| Formula | Space group | Theory | Polycrystalline shear modulus G [GPa] | Isotropic Young's modulus [GPa] | Poisson's ratio of a randomly oriented polycrystal |
|---|---|---|---|---|---|
| hexagonal V6BaO11 | P6_3/mmc, hexagonal | r2SCAN+U | 81.9 | 215 | 0.310 |